the initially bare bixbyite In2O3(111) surface at an adsorbed HBr coverage of 5.1 nm⁻² (lateral cell area of 1.78 nm²) was studied in r2SCAN+rVV10 (remark: a rebuilt layer, which a real surface needn't reach; from a provisional projection), where its avg. ICOHP (O–In back bonds, intact), before modification, surface O binding 1 added H equals -4.06 eV and its avg. ICOHP (O–In back bonds, intact), after modification, surface O bound to 1 added H equals -3.02 eV.